Calculated properties

Crystal & Case & Theory & Remark & Result \\
\hline
O dangling bond (backed by one Al) with added H near the interface of amorphous Al2O3 on monolayer MoS2 & at a depth of 0.3 Å in amorphous Al$_2$O$_3$ from interface 2 & HSE06+D3(BJ) & one site in one model; includes a wider rearrangement of the stack; a lower structure may be missing; not checked against measurements & energy to remove the bound H as a free atom, with E$_F$ at mid-gap in monolayer MoS$_2$ 4.25 eV \\
bare (111) face of Cu$_2$O & O atom (bonded to H and C) of intact adsorbed HCOOH, adsorbate coverage of 0.81 per nm² & r2SCAN ΔSCF on r2SCAN+rVV10 geometries & not checked against measurements; another termination may be more stable; the surface is metastable, as it has a lower form; partly dissociated, with a bond stretched by over 18%; includes a rearrangement of the slab & initial-state O 1s core-level shift vs. O bonded to H and C in gas-phase HCOOH -0.32 eV \\